Calculated properties

Q: What does HISS give for V_O defect in amorphous Ga-Zn oxide, Ga/Zn = 1/1 (independent structural model 3 with 162 atoms) (remark: a learned potential made the glass; not checked against measurements)?
A: The transition level below conduction band (+2/0, between each charge's most stable site) is 0.52 eV.